DFT results

r2SCAN meta-GGA gives cubic PdCu2Ag (Fm-3m) a states at the Fermi level per eV per atom of its element (Pd 4d) of 0.24, a states at the Fermi level per eV per atom of its element (Cu 3d) of 0.086 and a states at the Fermi level per eV per atom of its element (Ag 4d) of 0.055.
r2SCAN meta-GGA predicts that orthorhombic TaV2P (Cmcm) has a states at Fermi level with spin-orbit coupling of 0.49 per eV per atom and a cohesive energy with spin-orbit coupling of 5.81 eV/atom.